monoclinic HfO2 (P21/c), C on O's site next to Y on Hf's site, charge +2, spin 1/2, on the O site with 3 Hf at a mean 2.08 Å, about C1 symmetry, nucleus: Hf with 7 O at 2.09 to 2.20 Å, 2.92 Å from the atom with the most spin
functional: r2SCAN on HSE06 geometries
integrated spin magnetization in the atom's Voronoi volume: 0.011 electrons